DFT results

Formula; System; Functional; Remark; Bader charge on Mo in the ground state [e]; Atoms-in-molecules (AIM) charge on Mo with the core vacancy present and its charge counted [e]; max–min spread in initial-state Mo 3d5/2 chemical shifts among like atoms [eV]
bare Mo(110); "surface Mo atom (bonded to 10 Mo, and to Mo and Cl of the adsorbate; level with the adsorbate-free surface's top heavy atom; one of 3 alike) beside the adsorbed product of the step MoCl5 → MoCl4* + Cl*, coverage 0.89 per nm²"; r²SCAN on r²SCAN+rVV10 geometries; the product may have lower forms; 0.19; -0.27; 0.34